Compound; Space group; System; Theory; Remark; Result
GaCoMnTi; F4̄3m; neutral Ga-on-Ti antisite, 32-atom cell; DFT-r2SCAN; doubtful; "density of electronic states g(E) within roughly 0.4 eV on either side of the Fermi level 0.681 states/eV per atom; electron spin polarization in an energy window around EF -33.90 %; net spin magnetisation per cell 35.48 Bohr magnetons; max. atomic spin moment ms 3.613 Bohr magnetons"
Y4TeSe2; R-3m; neutral Se vacancy, 28-atom cell; MS0; -; density of electronic states g(E) within roughly 0.4 eV on either side of the Fermi level 0.641 states/eV per atom
Mo₃TaS₄Te₄; Pm; -; r²SCAN+rVV10; -; density of electronic states g(E) within roughly 0.4 eV on either side of the Fermi level 0.290 states/eV per atom
NiIn5; I4/mcm; -; DFT-HSE06; -; density of electronic states g(E) within roughly 0.4 eV on either side of the Fermi level 0.280 states/eV per atom
NiAs-type AlAs; P6₃/mmc; Co at the Al position, 1 in 18; DFT (LDA); -; density of electronic states g(E) within roughly 0.4 eV on either side of the Fermi level 0.274 states/eV per atom
L11 CuPt; -; Sn at the Pt position, 25% Sn; optB88-vdW; -; density of electronic states g(E) within roughly 0.4 eV on either side of the Fermi level 0.348 states/eV per atom
TiCr₄Se₈; P3̄m1; -; DFT (LDA); -; "density of electronic states g(E) within roughly 0.4 eV on either side of the Fermi level 0.572 states/eV per atom; electron spin polarization in an energy window around EF 54.92 %; max. atomic spin moment ms 2.791 Bohr magnetons"
InPtZr₆; Pm3̄; -; OFR2; -; density of electronic states g(E) within roughly 0.4 eV on either side of the Fermi level 1.034 states/eV per atom
AgYbO₂; R3̄m; -; r²SCAN+D3(BJ); -; density of electronic states g(E) within roughly 0.4 eV on either side of the Fermi level 2.179 states/eV per atom
Ti2Co3Al; Cmmm; -; OFR2; -; "density of electronic states g(E) within roughly 0.4 eV on either side of the Fermi level 0.457 states/eV per atom; electron spin polarization in an energy window around EF 69.87 %; max. atomic spin moment ms 0.927 Bohr magnetons"
MoTiTe₄; P3̄m1; Bi at the Te position (site 1 of 4), 1 in 24; r²SCAN-L; -; density of electronic states g(E) within roughly 0.4 eV on either side of the Fermi level 0.426 states/eV per atom
Ni4AuS8; F-43m; In substituting for Au, 1 in 4; HISS; -; density of electronic states g(E) within roughly 0.4 eV on either side of the Fermi level 0.377 states/eV per atom
Sc5As4S; I4/m; -; HISS; -; density of electronic states g(E) within roughly 0.4 eV on either side of the Fermi level 0.183 states/eV per atom
W₅MoNb; Cm; -; DFT-r2SCAN; -; "density of electronic states g(E) within roughly 0.4 eV on either side of the Fermi level 0.395 states/eV per atom; E_mix (ref. NbMo₆ and NbW₆, both R3̄m) -1.967 meV/atom"
WNi₂Fe; P4/mmm; -; WC; -; density of electronic states g(E) within roughly 0.4 eV on either side of the Fermi level 0.766 states/eV per atom
Pd₂Hf₂Te₇Cl; Cm; far pair; optB88-vdW; -; density of electronic states g(E) within roughly 0.4 eV on either side of the Fermi level 0.413 states/eV per atom
NiMnSe₂; P3̄m1; neutral Se-on-Ni antisite, 36-atom cell; DFT-PBEsol; -; "density of electronic states g(E) within roughly 0.4 eV on either side of the Fermi level 0.624 states/eV per atom; electron spin polarization in an energy window around EF 2.90 %; net spin magnetisation per cell 28.19 Bohr magnetons; max. atomic spin moment ms 3.614 Bohr magnetons"
Ga₄Zn₃Ca₂Si; C222; Sn at the Ga position (site 3 of 3), 1 in 12; DFT-r2SCAN; -; density of electronic states g(E) within roughly 0.4 eV on either side of the Fermi level 0.247 states/eV per atom
Mn2FeAl; F-43m; neutral Al vacancy, 32-atom cell; DFT-PBEsol; doubtful; "density of electronic states g(E) within roughly 0.4 eV on either side of the Fermi level 1.005 states/eV per atom; electron spin polarization in an energy window around EF 29.74 %"
BiPd₃; Pmma; Mg at the Bi position (site 2 of 2), 1 in 8; rMS-RPBEl; -; density of electronic states g(E) within roughly 0.4 eV on either side of the Fermi level 0.546 states/eV per atom
In₈RhCa₂; P4/mmm; neutral vacant In site (site 1 of 3), 33-atom cell; DFT-HSE06; -; density of electronic states g(E) within roughly 0.4 eV on either side of the Fermi level 0.359 states/eV per atom
CaAuAl; P31m; neutral Au-on-Ca antisite, 27-atom cell; DFT-HSE06; -; density of electronic states g(E) within roughly 0.4 eV on either side of the Fermi level 0.381 states/eV per atom
W₂Si; I4/mcm; neutral vacant W site, 24-atom cell; revTPSS; -; density of electronic states g(E) within roughly 0.4 eV on either side of the Fermi level 0.575 states/eV per atom
AlSc₆Mg₅; Cmmm; -; HISS; -; density of electronic states g(E) within roughly 0.4 eV on either side of the Fermi level 0.660 states/eV per atom